DFT results

HSE06 run on Mg4Ir2GeSi (P-6m2, #187), As incorporated on the Ge sublattice, 1 in every 4 substituted finished: density of states within about 0.4 eV of the Fermi level = 0.166 states/eV per atom
PBEsol run on Sc4IrBi2 (C2/c, #15), Pt incorporated on the Ir sublattice, 1 in every 4 substituted finished: density of states within about 0.4 eV of the Fermi level = 0.682 states/eV per atom
r²SCAN run on CaPdIn5 (P4/mmm, #123), neutral vacant In site (12-fold site), 28-atom simulation cell finished: density of states within about 0.4 eV of the Fermi level = 0.363 states/eV per atom
LDA run on BaScSi (P4/nmm) finished: density of states within about 0.4 eV of the Fermi level = 0.828 states/eV per atom
HSE06 run on ZrIr2Ni (P4/mmm), Hf substituting for Zr, 25% Hf finished: density of states within about 0.4 eV of the Fermi level = 0.529 states/eV per atom
mBEEF run on CaMgZn2Al2 (P-3m1, #164), Hg incorporated on the Zn sublattice, 1 in every 12 substituted finished: density of states within about 0.4 eV of the Fermi level = 0.364 states/eV per atom
PBEsol run on Sn3SiGe4 (Cm, #8), neutral vacant Ge site (site 1 of 8), 48-atom simulation cell (remark: doubtful: a label or description may not fit the structure that was computed) finished: density of states within about 0.4 eV of the Fermi level = 0.199 states/eV per atom
LDA run on pyrochlore Y2V2O7 finished: density of states within about 0.4 eV of the Fermi level = 0.492 states/eV per atom, spin polarisation near the Fermi level = 95.71 %, largest spin moment on one atom = 0.977 μB
HSE12s run on Ca2Ta3NbRu6 (I4mm, #107) finished: density of states within about 0.4 eV of the Fermi level = 0.337 states/eV per atom, energy of mixing from CaNb2Ru3 and CaTa2Ru3 in the P4/mmm structure = 0.532 meV/atom
r²SCAN run on WC-type NbN (P-6m2, #187), Li incorporated on the Nb sublattice, 1 in every 18 substituted finished: density of states within about 0.4 eV of the Fermi level = 0.216 states/eV per atom
r²SCAN+D3(BJ) run on Ba2Au3Ge (Pmm2) finished: density of states within about 0.4 eV of the Fermi level = 0.491 states/eV per atom
r²SCAN run on Hf3Ta4NbC8 (Cm), neutral Nb-on-Hf antisite (site 2 of 3), 48-atom cell finished: density of states within about 0.4 eV of the Fermi level = 0.271 states/eV per atom
PBEsol run on Sn3Ge7Si2 (Cm), neutral Sn vacancy (site 2 of 3), 36-atom cell finished: density of states within about 0.4 eV of the Fermi level = 0.226 states/eV per atom
HSE06 run on famatinite Cu3SbS4 (I-42m), Ti substituting for Sb, 1 in 4 finished: density of states within about 0.4 eV of the Fermi level = 0.336 states/eV per atom
LDA run on C15 PuIr2 finished: density of states within about 0.4 eV of the Fermi level = 2.169 states/eV per atom, spin polarisation near the Fermi level = 70.76 %, largest spin moment on one atom = 4.697 μB
r²SCAN run on kotulskite (PdTe), Bi incorporated on the Pd sublattice, doped with 12.5% bismuth finished: density of states within about 0.4 eV of the Fermi level = 0.536 states/eV per atom